Compound  Space group  System  Theory  Result
tetragonal Ba3Au2O6 (barium gold oxide)  I4/mmm, tetragonal  -  MACE-MPA-0 (machine-learned potential)  cell volume per atom 17.6 Å3/atom
trigonal GaAlN2 (gallium aluminum nitride)  P3m1, trigonal  ε = +2% along [11-20], all other strain components zero  PET-MAD-S 1.6 (machine-learned potential)  E(ε) − E(0) 5.023 meV atom⁻¹; uniaxial normal stress (compression negative) 7.166 GPa